First-principles data

An O atom (bonded to 3 In and 1 Ga; 3.23 Å from the defect) at an O vacancy (charge 0; the missing O was bonded to 1 In and 2 Zn; nearest metals Zn at 1.7 Å, Zn at 1.8 Å, In at 1.8 Å, In at 3.2 Å and Ga at 3.5 Å) in amorphous In-Ga-Zn oxide (In:Ga:Zn = 3:1:2) was studied in r2SCAN (remark: such values missed their lab check; a learned potential made the glass), where its nuclear quadrupole coupling constant C_Q of ¹⁷O equals 2.97 MHz and its electric-field-gradient (EFG) asymmetry η equals 0.61. An O atom (bonded to 1 In and 3 Zn; to 1 In and 2 Zn without the defect; 3.93 Å from the defect) at interstitial H (charge -1; as H on metal; nearest metals In at 1.8 Å, Ga at 2.0 Å, Zn at 2.0 Å, Ga at 2.8 Å and Ga at 3.1 Å) in amorphous In-Ga-Zn-O (In:Ga:Zn = 3:2:1) was studied in HSE06 on r2SCAN geometries (remark: such values missed their lab check; a learned potential made the glass; usually not the lowest form at this charge), where its nuclear quadrupole coupling constant C_Q of ¹⁷O equals 2.43 MHz. Within r2SCAN, an O atom (bonded to 2 In and 2 Zn; 3.63 Å from the defect) at an O vacancy holding two H (charge +2; as one H on metal and a hydroxyl; the missing O was bonded to 4 In; nearest metals In at 1.9 Å, In at 2.4 Å, In at 2.5 Å, In at 2.9 Å and Zn at 3.5 Å) in a-In-Zn-O (cation ratio In:Zn = 2:1) (remark: such values missed their lab check; a learned potential made the glass) is found to have a nuclear quadrupole coupling constant C_Q of ¹⁷O of -1.38 MHz and an electric-field-gradient (EFG) asymmetry η of 0.57. An O atom (bonded to 1 Ga and 2 Zn at 1.78 to 1.97 Å) in a-Ga-Zn-O (cation ratio Ga:Zn = 5:1) (sample 6, generated by quenching, no defect introduced) was studied in LAK on r2SCAN geometries (remark: such values missed their lab check; a learned potential made the glass), where its nuclear quadrupole coupling constant C_Q of ¹⁷O equals 4.71 MHz. Within r2SCAN, an O atom (of a hydroxyl; neighbours In at 2.15 Å (which has 5 O), In at 2.23 Å (5 O), In at 2.44 Å (6 O); H at 0.983 Å; 0.98 Å from the defect) at interstitial H (charge +1; as a hydroxyl; nearest metals In at 2.6 Å, In at 2.8 Å, In at 2.9 Å, In at 2.9 Å and In at 3.1 Å) in amorphous In-Zn oxide (In:Zn = 5:1) (remark: such values missed their lab check; a learned potential made the glass) is found to have a nuclear quadrupole coupling constant C_Q of ¹⁷O of -5.94 MHz and an electric-field-gradient (EFG) asymmetry η of 0.47. Within r2SCAN with semicore states, an O atom (bonded to 4 In at 2.11 to 2.21 Å) in amorphous In-Ga-Zn-O (In:Ga:Zn = 5:1:3) (sample 5, generated by quenching, no defect introduced) (remark: such values missed their lab check; a learned potential made the glass) is found to have a nuclear quadrupole coupling constant C_Q of ¹⁷O of 2.26 MHz. An O atom (bonded to 1 In and 2 Ga; 2.99 Å from the defect) at an O vacancy (charge 0; the missing O was bonded to 3 Ga and 1 Zn; nearest metals Ga at 1.4 Å, Ga at 1.8 Å, Ga at 2.4 Å, Zn at 2.5 Å and Ga at 3.7 Å) in amorphous In-Ga-Zn-O (In:Ga:Zn = 1:4:1) was studied in LAK on r2SCAN geometries (remark: such values missed their lab check; a learned potential made the glass), where its nuclear quadrupole coupling constant C_Q of ¹⁷O equals 5.02 MHz. Within r2SCAN with semicore states, an O atom (bonded to 3 In at 2.09 to 2.11 Å) in amorphous In-Ga-Zn-O (In:Ga:Zn = 4:1:1) (sample 5, generated by quenching, no defect introduced) (remark: such values missed their lab check; a learned potential made the glass) is found to have a nuclear quadrupole coupling constant C_Q of ¹⁷O of 4.55 MHz. An O atom (neighbours Ga at 1.86 Å (which has 4 O), Zn at 2.00 Å (4 O), In at 2.19 Å (5 O), In at 2.57 Å (4 O); 2.23 Å from the defect) at an O vacancy (charge 0; the missing O was bonded to 2 In and 1 Ga; nearest metals In at 1.5 Å, In at 2.0 Å, Ga at 2.1 Å, Ga at 3.2 Å and Zn at 3.4 Å) in amorphous In-Ga-Zn-O (In:Ga:Zn = 2:1:2) was studied in LAK on r2SCAN geometries (remark: such values missed their lab check; a learned potential made the glass; the sign means little, as η is near 1), where its nuclear quadrupole coupling constant C_Q of ¹⁷O equals 3.22 MHz and its electric-field-gradient (EFG) asymmetry η equals 0.91. An O atom (bonded to 1 Ga and 2 Zn; 2.58 Å from the defect) at an O vacancy holding two H (charge 0; as two H on metals; the missing O was bonded to 3 Ga; nearest metals Ga at 1.8 Å, Ga at 2.1 Å, Ga at 2.2 Å, Zn at 3.4 Å and Ga at 3.5 Å) in amorphous Ga-Zn oxide (Ga:Zn = 2:1) was studied in r2SCAN (remark: such values missed their lab check; a learned potential made the glass), where its nuclear quadrupole coupling constant C_Q of ¹⁷O equals 5.50 MHz and its electric-field-gradient (EFG) asymmetry η equals 0.45. Within HSE06 on r2SCAN geometries, an O atom (bonded to 2 Ga and 1 Zn; 3.84 Å from the defect) at interstitial H (charge +1; as a hydroxyl; nearest metals Zn at 2.3 Å, Zn at 2.4 Å, Ga at 2.5 Å, Zn at 2.8 Å and Zn at 3.0 Å) in a-Ga-Zn-O (cation ratio Ga:Zn = 1:2) (remark: such values missed their lab check; a learned potential made the glass) is found to have a nuclear quadrupole coupling constant C_Q of ¹⁷O of 5.34 MHz. Within HSE06 on r2SCAN geometries, an O atom (bonded to 4 In; 2.32 Å from the defect) at interstitial H (charge +1; as a hydroxyl; nearest metals In at 2.3 Å, In at 2.5 Å, In at 2.8 Å, In at 2.8 Å and In at 2.8 Å) in a-In-Ga-O (cation ratio In:Ga = 2:1) (remark: such values missed their lab check; a learned potential made the glass) is found to have a nuclear quadrupole coupling constant C_Q of ¹⁷O of -2.60 MHz. Within r2SCAN, an O atom (bonded to 2 In and 2 Ga; to 3 Ga without the defect; 2.54 Å from the defect) at interstitial H (charge -1; as a hydroxyl; nearest metals Ga at 2.3 Å, Zn at 2.5 Å, In at 2.6 Å, Ga at 3.1 Å and In at 3.1 Å) in amorphous In-Ga-Zn-O (In:Ga:Zn = 2:3:1) (remark: such values missed their lab check; a learned potential made the glass; metals trap two of the electrons, and in HSE06 such forms are almost never as stable as charge +1; includes a lasting rearrangement of the glass) is found to have a nuclear quadrupole coupling constant C_Q of ¹⁷O of 2.50 MHz and an electric-field-gradient (EFG) asymmetry η of 0.72. Within r2SCAN with semicore states, an O atom (bonded to 3 Ga at 1.82 to 1.98 Å) (the lower in coupling of 2 such) in amorphous Ga2O3 (defect-free, quenched sample 5) (remark: such values missed their lab check; a learned potential made the glass) is found to have a nuclear quadrupole coupling constant C_Q of ¹⁷O of 4.60 MHz. An O atom (bonded to 1 Ga and 2 Zn at 1.84 to 1.91 Å) in amorphous Ga-Zn oxide (Ga:Zn = 1:5) (defect-free, quenched sample 4) was studied in r2SCAN with semicore states (remark: such values missed their lab check; a learned potential made the glass), where its nuclear quadrupole coupling constant C_Q of ¹⁷O equals 5.33 MHz. An O atom (bonded to 3 Ga at 1.84 to 1.89 Å) (the lower in coupling of 2 such) in a-In-Ga-O (cation ratio In:Ga = 1:5) (sample 8, generated by quenching, no defect introduced) was studied in r2SCAN with semicore states (remark: such values missed their lab check; a learned potential made the glass), where its nuclear quadrupole coupling constant C_Q of ¹⁷O equals 4.56 MHz. Within r2SCAN, an O atom (neighbours Ga at 1.83 Å (which has 4 O), Ga at 1.85 Å (4 O), Zn at 2.01 Å (3 O); 3.2 Å from the defect) at an O vacancy holding one H (charge +1; as H on metal; the missing O was bonded to 2 Ga and 1 Zn; nearest metals Ga at 1.6 Å, Ga at 2.0 Å, Zn at 2.5 Å, Zn at 3.1 Å and Zn at 3.3 Å) in a-Ga-Zn-O (cation ratio Ga:Zn = 1:1) (remark: such values missed their lab check; a learned potential made the glass) is found to have a nuclear quadrupole coupling constant C_Q of ¹⁷O of 5.90 MHz and an electric-field-gradient (EFG) asymmetry η of 0.53. Within r2SCAN, an O atom (bonded to 1 In and 3 Zn; 2.75 Å from the defect) at an O vacancy (charge +2; the missing O was bonded to 2 In and 2 Zn; nearest metals Zn at 2.1 Å, Zn at 2.5 Å, In at 2.5 Å, Zn at 2.9 Å and In at 2.9 Å) in a-In-Zn-O (cation ratio In:Zn = 1:3) (remark: such values missed their lab check; a learned potential made the glass; includes a lasting rearrangement of the glass) is found to have a nuclear quadrupole coupling constant C_Q of ¹⁷O of -2.31 MHz and an electric-field-gradient (EFG) asymmetry η of 0.78. An O atom (bonded to 2 Ga and 1 Zn; to 1 In, 2 Ga and 1 Zn without the defect; 3.66 Å from the defect) at an O vacancy holding one H (charge -1; as H on metal; the missing O was bonded to 2 In, 1 Ga and 1 Zn; nearest metals Ga at 2.1 Å, In at 2.2 Å, Zn at 2.2 Å, In at 2.4 Å and Zn at 3.2 Å) in amorphous In-Ga-Zn-O (In:Ga:Zn = 1:3:2) was studied in LAK on r2SCAN geometries (remark: such values missed their lab check; a learned potential made the glass; it may ionize in a larger cell; metals trap two of the electrons, and in HSE06 such forms are almost never as stable as charge +1), where its nuclear quadrupole coupling constant C_Q of ¹⁷O equals 4.10 MHz. An O atom (bonded to 1 In and 2 Ga; 2.59 Å from the defect) at an O vacancy with one H 3.4 Å away (charge -1; as H on metal; the missing O was bonded to 2 Ga and 2 Zn; the metals nearest to the vacant site are Zn at 1.3 Å, Zn at 1.6 Å, Ga at 2.3 Å, In at 2.8 Å and Ga at 3.2 Å) in melt-quenched amorphous InGaZnO4 (quench rate 3 K/ps) was studied in r2SCAN (remark: such values missed their lab check; a learned potential made the glass; it may ionize in a larger cell; metals trap two of the electrons, and in HSE06 such forms are almost never as stable as charge +1), where its nuclear quadrupole coupling constant C_Q of ¹⁷O equals 4.94 MHz and its electric-field-gradient (EFG) asymmetry η equals 0.48. An O atom (bonded to 1 In and 3 Zn; 3.66 Å from the defect) at interstitial H (charge -1; as H on metal; nearest metals Zn at 1.6 Å, In at 2.2 Å, Zn at 2.4 Å, Zn at 3.1 Å and In at 3.3 Å) in a-In-Zn-O (cation ratio In:Zn = 1:2) was studied in HSE06 on r2SCAN geometries (remark: such values missed their lab check; a learned potential made the glass; usually not the lowest form at this charge), where its nuclear quadrupole coupling constant C_Q of ¹⁷O equals 3.86 MHz. An O atom (bonded to 3 Ga at 1.84 to 2.00 Å) in amorphous In-Ga oxide (In:Ga = 1:2) (defect-free, quenched sample 5) was studied in LAK on r2SCAN geometries (remark: such values missed their lab check; a learned potential made the glass), where its nuclear quadrupole coupling constant C_Q of ¹⁷O equals 4.78 MHz. Within r2SCAN, an O atom (bonded to 3 In; 2.99 Å from the defect) at interstitial H (charge -1; as H on metal; nearest metals In at 1.7 Å, In at 3.1 Å, In at 3.1 Å, In at 3.2 Å and In at 3.5 Å) in In2O3 in the amorphous state (remark: such values missed their lab check; a learned potential made the glass; usually not the lowest form at this charge; includes a lasting rearrangement of the glass) is found to have a nuclear quadrupole coupling constant C_Q of ¹⁷O of 5.81 MHz and an electric-field-gradient (EFG) asymmetry η of 0.20. An O atom (bonded to 3 In and 1 Zn; 3.51 Å from the defect) at interstitial H (charge +1; as a hydroxyl; nearest metals Ga at 2.5 Å, In at 2.6 Å, In at 2.7 Å, Ga at 2.9 Å and Zn at 3.0 Å) in amorphous In-Ga-Zn-O (In:Ga:Zn = 1:1:2) was studied in r2SCAN (remark: such values missed their lab check; a learned potential made the glass), where its nuclear quadrupole coupling constant C_Q of ¹⁷O equals -2.43 MHz and its electric-field-gradient (EFG) asymmetry η equals 0.74.